DFT results

PBEsol gives a 2D form of CuInP<sub>2</sub>Se<sub>6</sub> (uniaxial Δa/a<sub>0</sub> = +2%, with a the shortest lattice vector) a calculated E<sub>g</sub> of 0.5 eV. EAM (force field) gives FePt<sub>2</sub> [I4/mmm] a cell volume per atom of 13 Å³ per atom.